Calculated properties

## Al2NP [Pmn21], +1% biaxial strain in the (001) plane
r²SCAN results
theoretical minimum direct energy gap: 0.674 eV

## WSeTe [No. 12], -3% (100) biaxial strain
r2SCAN+D3(BJ) results
N(E) within ~0.2 eV of EF: 0.261 states/eV per atom
energy difference ΔE with respect to the unstrained lattice: 29.10 meV/atom
mean in-plane stress σ∥ (positive = tensile): -6.535 GPa

## Ag2GeTe3 [No. 44]
LDA results
N(E) within ~0.2 eV of EF: 0.217 states/eV per atom

## Mg5BaP4 [No. 164]
HSE results
theoretical minimum direct energy gap: 2.233 eV

## LiZrRuBi [F-43m]
GGA-PBEsol results
remark: without LO-TO splitting
highest optical phonon frequency at Γ: 366 cm-1

## GaYN2 [No. 122]
GGA-PBEsol results
remark: doubtful: the cell is unstable against strain in DFT
stiffness matrix element C11: 364.9 GPa
stiffness matrix element C12: 114.7 GPa
stiffness matrix element C13: 105.7 GPa
stiffness matrix element C33: 105.1 GPa
stiffness matrix element C44: 62.60 GPa

## ordered Cd0.25Hg0.5Zn0.25S [No. 8]
rMS-RPBEl results
directionally averaged hole effective mass (harmonic mean): 0.225 mₑ

## ZnN6 [No. 14], biaxially strained by +1.5% in the (100) plane, cell otherwise fixed
HSE06+D3(BJ) results
theoretical E_gap: 4.92 eV

## Sn3AlPd2 [No. 224]
MS2 results
remark: doubtful: it includes the strain energy of another functional's geometry
formation energy: -0.48 eV per atom

## MgPb2SnTeS3 [Pm]
HSE results
volume: 26.7 Å3/atom

## BiAl2SbO8 [No. 71]
HSE12 results
directionally averaged hole effective mass (harmonic mean): 1.262 mₑ
Voigt–Reuss–Hill shear modulus: 123.6 GPa
aggregate Young's modulus Y (VRH): 312.9 GPa
maximum zone-centre vibrational frequency of the computational cell: 805.5 cm-1
formation energy referenced to the Cmmm phases of AlBiO4 and AlSbO4: 5.673 meV/atom
ν (Hill average): 0.266

## InLaSi2 [No. 164]
HSE results
theoretical E_gap: 0.00 eV